Simulation summary

[PBE+U] GdNi5Ge (P63/mmc): largest on-site spin moment = 6.900 Bohr magnetons